Computed values

HSE06 run on Rb3U2TiS6 (space group C2/m) finished: theoretical band gap E_g = 0.57 eV
HSE06 run on NaCaAlH6 (space group F-43m) finished: theoretical band gap E_g = 3.21 eV
r²SCAN run on Sr2YAg2 (space group P4/mbm) finished: theoretical band gap E_g = 0.00 eV
HSE06 run on vanadium(IV) carbonate (space group C2/c) finished: theoretical band gap E_g = 2.42 eV
HSE06 run on Rb2SrUSe4 (space group P2/m) finished: theoretical band gap E_g = 2.26 eV
r2SCAN+rVV10 run on CaAu2Br8 (space group I422) finished: theoretical band gap E_g = 0.78 eV
HSE06 run on K3Ta(O2)4 (space group I-42m) finished: theoretical band gap E_g = 5.46 eV
HSE06 run on NaCo2(SO3)2(OH)·H2O (space group P-1) finished: theoretical band gap E_g = 4.49 eV
r²SCAN run on Sc5Pd4Si6 (space group Immm) finished: theoretical band gap E_g = 0.00 eV
r2SCAN+rVV10 run on CsCdP (space group P4/nmm) finished: theoretical band gap E_g = 0.64 eV
HSE06 run on Rb3V(PO4)2 (space group P-3m1) finished: theoretical band gap E_g = 3.08 eV
HSE06 run on type-VIII clathrate silicon finished: theoretical band gap E_g = 1.92 eV; vs expt.: Si (diamond structure, Fd-3m): band gap 1.12 eV
HSE06 run on copper antimony ditelluride (space group Pnma) finished: theoretical band gap E_g = 0.76 eV
r²SCAN run on LaTiIr2Zn (space group I-4m2) finished: theoretical band gap E_g = 0.00 eV
GW (G0W0 from r2SCAN) run on BiCrF6 (space group R-3) finished: theoretical band gap E_g = 5.39 eV
HSE06 run on NbO2 (space group P21/c) finished: theoretical band gap E_g = 1.18 eV; vs expt.: NbO2 (I41/a): band gap 0.88 eV